Computed values

CH<sub>3</sub>Br adsorbed on Si-terminated ZrSi<sub>2</sub>(021) (axes c < a < b) | rev-vdW-DF2 | shortest Br–Zr bond length between adsorbate and surface: 2.87 Å | C–H bond length in the adsorbate: 1.09 Å | C–Br bond length in the adsorbate: 2.01 Å